PtP2S7 [C2]; the Bethe-Salpeter equation (on r2SCAN's bands); lowest singlet exciton binding energy from the Bethe–Salpeter equation 0.525 eV; singlet–triplet exchange splitting of the lowest exciton 174.2 meV
LiTi2N3 [Cmcm]; r2SCAN+rVV10; calculated Eg^dir 0.11 eV